DFT results

Crystal & Space group & System & Method & Remark & Result \\
\hline
Y$_{2}$AuCu$_{4}$Ga$_{3}$ & P$\bar{4}$m2, #115 & V$_\text{Ga}^{×}$ center (5-fold site), 30-atom supercell & DFT (PBEsol) & - & density of electronic states g(E) within roughly 0.4 eV on either side of the Fermi level 0.537 states/eV per atom \\
Co$_{6}$Mg$_{3}$Al$_{2}$Si & Immm, #71 & - & DFT (r2SCAN) & - & crystallographic density D$_{x}$ 5.970 g/cm^3; mean NN distance 2.447 Å; a 4.055 Å; cell length b 5.739 Å; c-axis lattice parameter 12.16 Å; average distance d$_{avg}$ from Si to the 8 nearest atoms 2.429 Å \\
ScTi$_{2}$N$_{2}$(0 1 0) surface & Immm, #71 & 8.2-Å-thick slab & DFT (r2SCAN) & - & surface energy σ 1.8 J/m² \\
PdNi$_{4}$Cu$_{4}$(1 1 0) surface & I4/mmm, #139 & 10.7-Å-thick slab & DFT (r2SCAN) & - & net spin moment 0.3 Bohr magnetons per atom \\
CuAlTe2 & I-42d & Cr substituting for Al, 1 in 8 & DFT (PBEsol) & doubtful & substitution energy 1.7 eV \\
Mg5Pt6Al & Immm & (001) surface, 6.2 Å film & DFT (r2SCAN) & - & mean NN distance 2.626 Å; vertical distance between the film's topmost and bottommost nuclei 4.707 Å; minimum atomic pair distance r$_{min}$ 2.519 Å \\
chalcopyrite cadmium germanium diarsenide & I$\bar{4}$2d, #122 & Pb$_\text{Cd}$ center, on 1 of 8 sublattice sites & DFT (PBEsol) & - & substitution energy 1.2 eV \\
open-framework Si (Si24) & Cmcm & Na substituting for Si (site 2 of 3), 1 in 36 & DFT (LDA) & - & theoretical occupied-unoccupied gap 0.000 eV \\
Tl4C2SeS5 & C2 & - & revPBE0 & doubtful: it includes the strain energy of another functional's geometry & energy relative to the composition-weighted average of Tl$_{2}$CS$_{3}$ and Tl$_{2}$CSe$_{3}$ in their C2/c forms -3.020 meV/atom \\
Y$_{4}$ScSe$_{7}$ & Cm, #8 & Sc$_\text{Y}^{×}$ center (site 2 of 4), 36-atom supercell & DFT (LDA) & - & density of electronic states g(E) within roughly 0.4 eV on either side of the Fermi level 0.255 states/eV per atom \\
LaAgGa2 & Cmcm & - & DFT (r2SCAN) & - & heat of formation -0.5 eV/atom \\
La2Ni2Ga & C2/c & (100) surface, 13.6 Å film & BEEF-vdW & - & density of electronic states g(E) within roughly 0.2 eV on either side of the Fermi level 0.764 states/eV per atom \\
CaTiSeO$_{6}$ & P312, #149 & - & DFT (PBEsol) & - & theoretical bandgap 1.9 eV \\
CaPd$_{4}$Ge$_{2}$ & P4$_{2}$/mnm, #136 & - & r2SCAN+rVV10 & - & density of electronic states g(E) within roughly 0.4 eV on either side of the Fermi level 0.434 states/eV per atom \\
Fr2LiYAt6 & Fm-3m, No. 225 & S substituting for At (SAt), substitution level 1/24 & r2SCAN+rVV10 & doubtful: it includes the strain energy of another functional's geometry & substitution energy 1.5 eV \\
K$_{3}$BAs$_{2}$(1 1 0) surface & C2/c, #15 & 12.6-Å-thick slab & r2SCAN+D3(BJ)-ATM+SOC & - & theoretical bandgap 1.6 eV \\